Q: What does ωB97X-V give for the gas-phase silylation Ru(Me-amd)2(CO)2 + SiH2Cl2 → Ru(Me-amd)(SiHCl2)(CO)2 + HMe-amd (HMe-amd: N,N'-dimethylacetamidine, Me-amd: N,N'-dimethylacetamidinate)?
A: The length of the newly formed Ru–Si bond in the first product is 2.27 angstrom, the first-product Mayer bond order for the newly created Ru–Si bond is 1.10 and the charge on Ru in the first product from Hirshfeld population analysis is 0.31 e.

Q: What does ωB97X-D3(BJ) give for the gas-phase silylation Ru(acac)2(CO)2 + SiH2Cl2 → Ru(SiHCl2)(acac)(CO)2 + Hacac (Hacac: acetylacetone (enol), acac: acetylacetonate)?
A: The length of the newly formed Ru–Si bond in the first product is 2.26 angstrom, the first-product Mayer bond order for the newly created Ru–Si bond is 1.11, the charge on Ru in the first product from Hirshfeld population analysis is 0.32 e, the length of the newly formed H–O bond in the second product is 1.01 angstrom and the second-product Mayer bond order for the newly created H–O bond is 0.86.